Simulation summary

PBE+D3(BJ) predicts that Au2InSb in No. 11 has a computed electronic band gap of 0.0 eV.
PBE gives a (1 0 0) slab of Fe5Ni2 in No. 12 (slab thickness = 12.2 Å) (remark: doubtful: it includes the strain energy of another functional's geometry) a γ_surf of 2.6 J/m2.
MACE-MPA-0 (machine-learned potential) gives a neutral vacant S site (VS) in CsLaS2 in No. 166 (+2% biaxial epitaxial strain on (0001) (ordered-phase indexing), 28-atom simulation cell, elemental phases as reference) a formation energy of 4.0 eV.
LDA gives a two-dimensional crystal of Hf3SnSe8 in No. 164 (layer number N = 1) (remark: doubtful) a work function Φ of 5.9 eV.
PW91 gives a (1 1 0) slab of RuCuAl in No. 216 (slab thickness = 9.9 Å) (remark: doubtful: it includes the strain energy of another functional's geometry) a γ_surf of 0.0 J/m2.
PBEsol gives a (1 1 0) slab of zinc blende boron phosphide (slab thickness = 9.6 Å) an EA of 5.2 eV.
PBEsol predicts that ordered W0.5Mo0.5Ge0.5Si1.5 in No. 99 has an electronic density of states near the Fermi level (within about 0.4 eV) of 0.152 states/eV per atom.
PBEsol gives Sn on the In site (SnIn) in YInAlGaO6 in No. 146 (sublattice concentration 1/4) a computed widest gap in the density of states around EF of 2.020 eV and a computed HOMO-LUMO gap of 0.000 eV.
PBE predicts that the (100) surface of TiNiGe in Pnma (9.2 Å film) has a work function Φ of 3.0 eV.
r2SCAN predicts that a sheet of 4Hb-TaSe2 in P63/mmc (5 layers) has an electronic density of states near the Fermi level (within about 0.2 eV) of 0.558 states/eV per atom.
rev-vdW-DF2 gives Bi on the Sb site (BiSb) (site 2 of 2) in GeSb2Se2Te2 in No. 160 (sublattice concentration 1/8) a unit-cell edge length a of 4.173 Å, a c-axis length of 39.93 Å, a mean dopant-site bond length (CN = 6) of 3.051 Å and a ΔV_atom/V_atom of 0.657 %.
SevenNet-0 (machine-learned potential) predicts that CoNi4Al5 in No. 123 has an arithmetic mean of the Voigt and Reuss shear moduli of 44.77 GPa, an isotropic Young's modulus in the Voigt–Reuss–Hill (VRH) scheme of 123.6 GPa, a stiffness matrix element C11 of 198.4 GPa, a stiffness matrix element C12 of 157.6 GPa, a stiffness matrix element C13 of 158.7 GPa and a stiffness matrix element C33 of 204.0 GPa.